crystal  space group  case  functional  remark  result
ScZrRuCo  P4mm  -  r2SCAN meta-GGA  -  lattice constant a 3.210 Å; unit-cell parameter c 6.404 Å
ordered K<sub>1.75</sub>Na<sub>0.25</sub>O  Imm2  -  PBE0  doubtful: it includes the strain energy of another functional's geometry  mixing energy relative to K<sub>2</sub>O and Na<sub>2</sub>O in the P42/mnm structure 12.61 meV per atom
Ti<sub>2</sub>Ni<sub>3</sub>Cu<sub>3</sub>(10-10) surface  R32  7.8 Å film  r2SCAN meta-GGA  -  vacuum work function 4.37 eV
Cs<sub>2</sub>FeF<sub>6</sub>  P-3m1  -  r2SCAN meta-GGA  -  formation energy per atom -2.71 eV atom⁻¹
Sn<sub>5</sub>Ge<sub>4</sub>Si<sub>3</sub>  Cm  bismuth atom occupying a tin lattice site (next to 1 Ge and 3 Sn), 1 in 15  PET-OMAD-S (machine-learned potential)  -  ΔE<sub>sub</sub> 0.44 eV
Mg2HgZn2Se5  R3m  -  DFT (PBEsol)  -  mean atomic volume 25.1 Å³ per atom
NaLiTe(010) surface  Pnma  9.1 Å film  rSCAN  doubtful: it includes the strain energy of another functional's geometry  surface energy 0.42 J m-2
Ti<sub>3</sub>RhPt<sub>2</sub>  P4/mmm  -  PET-OMAD-S (machine-learned potential)  -  mean atomic volume 14.8 Å³ per atom
Au<sub>3</sub>Ag<sub>2</sub>Zn<sub>2</sub>(001) surface  C2/m  12.6 Å film  r2SCAN+D3(BJ)-ATM+SOC  doubtful: it includes the strain energy of another functional's geometry  surface energy 1.44 J m-2
TiMnSb(001) surface  Pnma  11.7 Å film  r2SCAN+rVV10  doubtful: the run may have ended in a false, metastable or unconverged electronic or spin state  DOS within ~0.2 eV of E<sub>F</sub> 0.528 states/eV per atom; degree of spin polarisation around E<sub>F</sub> -39.59 %; maximum site-projected spin moment 4.272 μ_B
AgAu3Ga3  Fmm2  -  r2SCAN meta-GGA  -  lattice constant a 4.305 Å; lattice parameter b 4.308 Å; unit-cell parameter c 26.24 Å; density 12.39 g/cc; mean nearest-neighbor separation 2.812 Å; average distance from Ag to its 12 nearest neighbors 2.960 Å
Ca8PdAu5  I-4  neutral Ca interstitial, 28-atom cell  TM  -  DOS within ~0.4 eV of E<sub>F</sub> 0.570 states/eV per atom
Sr<sub>3</sub>Cu<sub>2</sub>Sn<sub>4</sub>  C2/m  -  r2SCAN meta-GGA  -  DOS within ~0.2 eV of E<sub>F</sub> 0.465 states/eV per atom
ScNi5  P6/mmm  Al substituting for Ni (6-fold site), 10% Al  WC  -  DOS within ~0.4 eV of E<sub>F</sub> 1.042 states/eV per atom; maximum site-projected spin moment 0.000 μ_B
BaSrCrO<sub>4</sub>(010) surface  P2<sub>1</sub>/m  5.8 Å film  HSE06 hybrid DFT  -  mean nearest-neighbor separation 1.969 Å; film thickness measured between the outermost atomic centers 4.971 Å; shortest nearest-neighbor distance 1.720 Å
CdBr<sub>2</sub>  R-3m  free-standing 2D crystal, 2 layers  r2SCAN+rVV10  -  computed E<sub>g</sub> 3.72 eV